{"compound": "alpha-Ni2P2O7", "space_group": "P21/c", "method": "r2SCAN+U", "mean atoms-in-molecules (AIM) basin volume for Ni [Å3]": 9.7, "mean atoms-in-molecules (AIM) basin volume for P [Å3]": 2.7, "mean atoms-in-molecules (AIM) basin volume for O [Å3]": 13.4}
{"compound": "TiSeS", "space_group": "P2/m, No. 10", "method": "r2SCAN+rVV10", "mean atoms-in-molecules (AIM) basin volume for Ti [Å3]": 9.1, "mean atoms-in-molecules (AIM) basin volume for Se [Å3]": 27.9, "mean atoms-in-molecules (AIM) basin volume for S [Å3]": 25.2}
{"compound": "Ca4Bi2O9", "space_group": "P21/c, No. 14", "method": "r2SCAN meta-GGA", "mean atoms-in-molecules (AIM) basin volume for Ca [Å3]": 11.9, "mean atoms-in-molecules (AIM) basin volume for Bi [Å3]": 12.7, "mean atoms-in-molecules (AIM) basin volume for O [Å3]": 14.8}
{"compound": "V2MoAl", "space_group": "P4/mmm, No. 123", "method": "r2SCAN meta-GGA", "mean atoms-in-molecules (AIM) basin volume for V [Å3]": 12.4, "mean atoms-in-molecules (AIM) basin volume for Mo [Å3]": 18.7, "mean atoms-in-molecules (AIM) basin volume for Al [Å3]": 14.7}
{"compound": "SrHgOSe", "space_group": "P63mc, No. 186", "method": "r2SCAN meta-GGA", "mean atoms-in-molecules (AIM) basin volume for Sr [Å3]": 19.2, "mean atoms-in-molecules (AIM) basin volume for Hg [Å3]": 25.4, "mean atoms-in-molecules (AIM) basin volume for O [Å3]": 18.4, "mean atoms-in-molecules (AIM) basin volume for Se [Å3]": 30.9}
{"compound": "LaRuGa2", "space_group": "Pnma, No. 62", "method": "r2SCAN meta-GGA", "mean atoms-in-molecules (AIM) basin volume for La [Å3]": 22.5, "mean atoms-in-molecules (AIM) basin volume for Ru [Å3]": 21.3, "mean atoms-in-molecules (AIM) basin volume for Ga [Å3]": 17.9}
{"compound": "Mn2PdPt5", "space_group": "Pbam", "method": "r2SCAN meta-GGA", "mean atoms-in-molecules (AIM) basin volume for Mn [Å3]": 9.7, "mean atoms-in-molecules (AIM) basin volume for Pd [Å3]": 14.8, "mean atoms-in-molecules (AIM) basin volume for Pt [Å3]": 17.0}
{"compound": "CaLa3Ir8", "space_group": "R3m", "method": "r2SCAN meta-GGA", "mean atoms-in-molecules (AIM) basin volume for Ca [Å3]": 12.1, "mean atoms-in-molecules (AIM) basin volume for La [Å3]": 18.7, "mean atoms-in-molecules (AIM) basin volume for Ir [Å3]": 19.6}